ωB97M-V//ωB97X-D3(BJ) predicts that CO⁺ formation by elimination of neutral Pt(CO)(PH3) from gas-phase Pt(CO)2(PH3)⁺ (remark: not checked against measurements) has an energy of dissociation at 0 K of 7.55 eV.
PBE0-D3(BJ)//ωB97X-D3(BJ) predicts that gaseous (CH2SiCl2)2 (name: 1,1,3,3-tetrachloro-1,3-disilacyclobutane) has a VIE of 9.99 eV and an adiabatic ionization energy of 9.56 eV.
scalar-relativistic r²SCAN gives a pair of neutral Si and S atoms in vacuum (lowest electronic state found, the interaction energy over the bare nuclei's repulsion) (remark: not checked against measurements) a screening function at r = 0.125 Å of 0.437, a screening function at r = 0.15 Å of 0.384, a screening function at r = 0.2 Å of 0.297, a screening function at r = 0.25 Å of 0.234, a screening function at r = 0.3 Å of 0.189 and a screening function at r = 0.35 Å of 0.158.
transition-state theory on optB88-vdW//r²SCAN+rVV10 predicts that MoO2Cl2 adsorbed on a full inhibitor layer of hexafluoroacetylacetone (enol) (bound by Hhfac → C5HO2F6* + ½ H2; 2.6 per nm²) on Mo (110), bare (1.54 nm² cell, gas at 10 Pa) (remark: not checked against measurements; it binds more strongly between the inhibitors; with estimated vibrations) has a base-10 logarithm of the equilibrium fractional coverage of the intact adsorbate at 400 °C, without reactions of -10.0.
B2GP-PLYP-D3(BJ)//ωB97X-D3(BJ) gives the gas-phase dissociative electron attachment e⁻ + ZrCp(OH) → ZrCp + OH⁻ (remark: not checked against measurements; a ground state's spin is unsure) a minimum energy thermochemically required for the reaction at 0 K of 4.08 eV.
r²SCAN+rVV10 gives the reaction SiHCl3(g) → SiCl3* + H* (dissociative adsorption) at two bonded surface atoms (bare Ge and bare Ge) on Ge(110) with H termination away from the reaction site (1.36 nm² cell) (remark: this method missed its lab check on barriers) an activation energy with respect to the adsorbed reactant of 0.86 eV, a transition state energy with respect to the isolated reactants of 0.47 eV, an activation energy of the reverse reaction of 2.07 eV and an overall activation energy, largest rise from any state to a later one of 0.86 eV.
r²SCAN with semicore states predicts that an O atom (bonded to 2 In and 2 Zn at 1.92 to 2.21 Å) in a-InGaZnO4 model prepared by cooling at 270 K/ps (defect-free, quenched sample 3) (remark: such values missed their lab check; a learned potential made the glass) has a NQCC C_Q for ¹⁷O of 3.65 MHz.
HSE06-D3(BJ)//r²SCAN+rVV10 predicts that an inhibitor layer of aniline (bound by aniline + OH* → C6H6N* + H2O) on m-ZrO2(-111) hydroxylated with 4.5 bridging OH nm⁻² (1.33 nm² cell) (remark: r2SCAN+rVV10 missed its lab check on layers' densities and losses) has a maximum coverage before sites run out or added molecules gain over 0.5 eV less than the first of 2.3 molecules per nm².
LAK predicts that hexagonal LaNiP (P6_3/mmc) (r2SCAN structure) has a G/A (ballistic) across (0001) of 0.160 ×10¹⁵ S/m², a G/A (ballistic) across (10-10) of 0.325 ×10¹⁵ S/m², a G/A (ballistic) across (11-20) of 0.325 ×10¹⁵ S/m² and a G/A (ballistic) across (10-11) of 0.319 ×10¹⁵ S/m².
RPBE predicts that the coincidence interface of Cu(111) with Ta-terminated rock-salt TaN(111) (matched at 13:9 surface cells, rotated by 13.9°, TaN strained by -2.3% and -2.3%) (remark: not checked against measurements; an idealized interface; the partner has distorted) has a cleavage work within the copper, leaving the interfacial copper layer attached of 1.98 J m⁻².
RPBE on r²SCAN+rVV10 geometries gives the W(110)/HfO2(100)/W(110) heterostructure in short circuit with HfO2 in the P42/nmc phase (8 cation planes thick, clamped to the polar phase's lattice, pseudocubic indices, fourfold axis in the plane along the polar phase's long axis, bcc W strained to fit the film, abrupt single-domain model) (remark: not checked against measurements) an out-of-plane electric field strength in the film of 0.1 MV/cm.
r2SCAN meta-GGA predicts that LuRh3C (Pm-3m) (r2SCAN structure) has a Fermi velocity averaged over the Fermi surface of 5.18 ×10⁵ m/s.